Simulation summary

crystal, system, functional, remark, result
solid Pr(diglyme)(hfac)3, "molecular crystal, space group P21/c, 4 formula units per primitive cell, an ordered model of a disordered crystal", r²SCAN+rVV10//rev-vdW-DF2, the same calculation in rev-vdW-DF2 missed its lab check on differences between like compounds, electronic energy change on sublimation (no vibrational terms) 188.2 kJ/mol; heat of sublimation at 298 K (approximated as static energy − 2RT) 183.3 kJ/mol
solid Sm(hfac)3(C3H4N2)2 (C3H4N2 has SMILES c1cn[nH]c1), "molecular crystal, SG P21/c, 4 f.u./primitive cell", PBE0-D4//rev-vdW-DF2, the same calculation in rev-vdW-DF2 missed its lab check on differences between like compounds, electronic energy change on sublimation (no vibrational terms) 126.9 kJ/mol; heat of sublimation at 298 K (approximated as static energy − 2RT) 122.0 kJ/mol; D4 term of the sublimation energy excluding zero-point and thermal effects 152.4 kJ/mol
solid Ru(C7H9O2)3 (C7H9O2 has SMILES CC(=O)C1=C([O-])CCC1), "molecular crystal, space group P21/c, 4 formula units per primitive cell, hypothetical packing copied from the Al analogue", rev-vdW-DF2, this method missed its lab check on differences between like compounds; this functional's sublimation energies depend on the pseudopotentials, electronic energy change on sublimation (no vibrational terms) 189.6 kJ/mol; heat of sublimation at 298 K (approximated as static energy − 2RT) 184.7 kJ/mol; energy required to separate the crystal into isolated molecules frozen at their crystal geometry 196.9 kJ/mol; energy change on relaxing an isolated molecule from its crystal geometry -7.3 kJ/mol
sublimation 1/2 Al2(C17H32N3)2(OMe)2(Me)2(s) → AlC19H38N3O(g) (C17H32N3 has SMILES CCN(CC)C(=NC1CCCCC1)[N-]C1CCCCC1), "molecular crystal, SG C2/c, 2 f.u./primitive cell", rev-vdW-DF2, this method missed its lab check on differences between like compounds; this functional's sublimation energies depend on the pseudopotentials, electronic energy change on sublimation (no vibrational terms) 182.1 kJ/mol; subl. enthalpy (298 K) 178.5 kJ/mol
the sublimation Zn2(C7H21N2SSi2)2(Me)2(s) → Zn2(C7H21N2SSi2)2(Me)2(g) (C7H21N2SSi2 has SMILES C[S+]([N-][Si](C)(C)C)[N-][Si](C)(C)C), "molecular crystal, space group P21/c, 4 formula units per primitive cell", r²SCAN-D4//rev-vdW-DF2, the same calculation in rev-vdW-DF2 missed its lab check on differences between like compounds, electronic energy change on sublimation (no vibrational terms) 120.9 kJ/mol; heat of sublimation at 298 K (approximated as static energy − 2RT) 116.0 kJ/mol; D4 term of the sublimation energy excluding zero-point and thermal effects 92.8 kJ/mol
sublimation 1/2 Ba2(C9H19N4)4(s) → BaC18H38N8(g) (C9H19N4 has SMILES CC(=CC(C)=NN(C)C)[N-]N(C)C), "molecular solid, P-1, 1 f.u. per primitive cell", r²SCAN-D4//rev-vdW-DF2, the same calculation in rev-vdW-DF2 missed its lab check on differences between like compounds, electronic energy change on sublimation (no vibrational terms) 178.3 kJ/mol; subl. enthalpy (298 K) 171.7 kJ/mol
solid Os(C18H30)(cod) (C18H30 has SMILES CCc1c(CC)c(CC)c(CC)c(CC)c1CC), "molecular crystal, space group P-1, 2 formula units per primitive cell, hypothetical packing copied from the Ru analogue", rev-vdW-DF2, this method missed its lab check on differences between like compounds; this functional's sublimation energies depend on the pseudopotentials, electronic energy change on sublimation (no vibrational terms) 151.5 kJ/mol; heat of sublimation at 298 K (approximated as static energy − 2RT) 146.5 kJ/mol; energy required to separate the crystal into isolated molecules frozen at their crystal geometry 158.0 kJ/mol; energy change on relaxing an isolated molecule from its crystal geometry -6.6 kJ/mol
"solid Zr(C20H29)(C7H7) (C20H29 has SMILES c1c(C2CCCC2)c[c-](C2CCCC2)c1C1CCCC1, C7H7 has SMILES C1=CC=C[CH-]C=C1)", "molecular crystal, space group Pna21, 8 formula units per primitive cell, an ordered model of a disordered crystal", r²SCAN-D4//rev-vdW-DF2, the same calculation in rev-vdW-DF2 missed its lab check on differences between like compounds, electronic energy change on sublimation (no vibrational terms) 145.6 kJ/mol; heat of sublimation at 298 K (approximated as static energy − 2RT) 140.7 kJ/mol; D4 term of the sublimation energy excluding zero-point and thermal effects 99.5 kJ/mol
solid Al(C13H25N2)(Me)2 (C13H25N2 has SMILES CC(=CC(C)=NC(C)(C)C)[N-]C(C)(C)C), "molecular crystal, space group Fdd2, 2 formula units per primitive cell", rev-vdW-DF2, this method missed its lab check on differences between like compounds; this functional's sublimation energies depend on the pseudopotentials, electronic energy change on sublimation (no vibrational terms) 118.2 kJ/mol; heat of sublimation at 298 K (approximated as static energy − 2RT) 113.3 kJ/mol; energy required to separate the crystal into isolated molecules frozen at their crystal geometry 120.6 kJ/mol; energy change on relaxing an isolated molecule from its crystal geometry -2.4 kJ/mol
solid Fe(C10H14O2)(CO)3 (C10H14O2 has SMILES CCCC(=O)OC1=CC=CCC1), "molecular crystal, SG P21/c, 4 f.u./primitive cell", r²SCAN+rVV10//rev-vdW-DF2, the same calculation in rev-vdW-DF2 missed its lab check on differences between like compounds, electronic energy change on sublimation (no vibrational terms) 118.7 kJ/mol; subl. enthalpy (298 K) 113.4 kJ/mol